We ran GGA-PBE on Ta2Nb3C5 (#187) (on the lattice of Ta2Nb3N5) and found that its N(E) within ~0.2 eV of EF is 0.714 states/eV per atom.

When Re3B (#63) is calculated with GGA-PBEsol, the N(E) within ~0.2 eV of EF is 0.547 states/eV per atom.

When CsCl-type argentous fluoride (+2% biaxial strain in the (001) plane) is calculated with SCAN (remark: doubtful), the N(E) within ~0.2 eV of EF is 0.055 states/eV per atom.

We ran PBE+rVV10L on SnGe (#44) (+1% biaxial strain in the (001) plane) and found that its N(E) within ~0.2 eV of EF is 0.068 states/eV per atom.

We ran r²SCAN+D3(BJ) on MoReS2Te2 (#187) and found that its N(E) within ~0.2 eV of EF is 0.276 states/eV per atom.

When SrAl4 (#139) is calculated with PBE+D3(BJ) (remark: doubtful), the N(E) within ~0.2 eV of EF is 0.235 states/eV per atom.

We ran SCAN on MoSiC2 (#156) (+3% uniaxial strain along [0001]) and found that its N(E) within ~0.2 eV of EF is 0.275 states/eV per atom and its mean Fermi speed is 3.910 10⁵ m/s.

We ran LDA on CdSnS2 (#99) (remark: doubtful) and found that its N(E) within ~0.2 eV of EF is 0.201 states/eV per atom.

We ran PW91 on Ni4GeSi3 (#146) (-1% biaxial strain in the (0001) plane) and found that its N(E) within ~0.2 eV of EF is 0.363 states/eV per atom.

We ran PBE+D3(BJ) on In3GaN4 (#47) (at 3 GPa) (remark: doubtful) and found that its N(E) within ~0.2 eV of EF is 0.264 states/eV per atom.

When Fe5Co3Ni2 (#123) is calculated with r²SCAN, the N(E) within ~0.2 eV of EF is 0.844 states/eV per atom, the spin polarisation in the vicinity of the Fermi level is -71.63 % and the largest local spin magnetic moment μ_spin is 2.927 μB.

We ran LDA on HfNb2TiSi4 (#47) (at 10 GPa) and found that its N(E) within ~0.2 eV of EF is 0.480 states/eV per atom.

We ran LDA on Si2CGe (#115) (-1% biaxial strain in the (001) plane) and found that its N(E) within ~0.2 eV of EF is 0.222 states/eV per atom, its strain energy is 2.322 meV/atom and its mean in-plane normal stress in the tension-positive convention is -2.218 GPa.

When tungsten monocarbide (#186) (+2% biaxial strain in the (0001) plane) is calculated with GGA-PBEsol, the N(E) within ~0.2 eV of EF is 0.414 states/eV per atom, the strain energy is 4.954 meV/atom and the mean in-plane normal stress in the tension-positive convention is 3.360 GPa.

We ran GGA-PBE on a two-dimensional (2D) nanosheet of MoReS4 (-1.6% biaxial strain in its plane) and found that its N(E) within ~0.2 eV of EF is 0.494 states/eV per atom, its strain energy is 4.943 meV/atom and its avg. in-plane σ2D (tension > 0) is -1.873 N/m.

We ran GGA-PBEsol on NbW (#221) and found that its N(E) within ~0.2 eV of EF is 0.569 states/eV per atom and its mean Fermi speed is 8.360 10⁵ m/s.